ordered YAl₀.₅In₀.₅O₃ in Cm, #8 was studied in DFT-r2SCAN, where its calculated direct band gap equals 3.303 eV. Within DFT-r2SCAN, wolframite-type MgO₄W (-0.8% biaxial strain in the (001) plane) is found to have a ΔE vs. the undeformed cell of 1.208 meV per atom and a mean in-plane stress (negative in compression) of -2.246 GPa. Within DFT-r2SCAN, GeHfPd in Pnma, #62 is found to have a formation energy from the elements of -0.9 eV per atom. Within DFT-r2SCAN, AcCsSeTe in R3m, #160 is found to have a lowest zone-centre optic mode frequency (negative when imaginary) of 47.73 cm-1.